DFT results

At the PET-MAD-S 1.6+D3(BJ) (machine-learned potential) level, Pt1 S5 Se1 Sn2 (Cm, no. 8) shows a bulk modulus B of 43 GPa. According to SevenNet-l3i5 (machine-learned potential), As_{Te} (site 1 of 4) in Hf1 Se2 Te2 Ti1 (P3m1, no. 156) (1 in 12) (remark: doubtful: it includes the strain energy of another functional's geometry) has an energy of substitution of 0.5 eV.